DFT results

Crystal, Case, Theory, Remark, Result
InP, O-on-P substitution, hybrid DFT (HSE06), -, O–In nearest-neighbour bond length for charge +1 2.34 angstrom; oxygen displacement from the lattice site in the +1 charge state 0.03 angstrom; O–In nearest-neighbour bond length for charge 0 2.29 angstrom; oxygen displacement from the lattice site in the 0 charge state 0.04 angstrom; O–In nearest-neighbour bond length for charge -1 2.25 angstrom; oxygen displacement from the lattice site in the -1 charge state 0.07 angstrom
InSb, O-on-Sb substitution, hybrid DFT (HSE06), this charge state isn't settled, O–In nearest-neighbour bond length for charge +1 2.22 angstrom; oxygen displacement from the lattice site in the +1 charge state 0.62 angstrom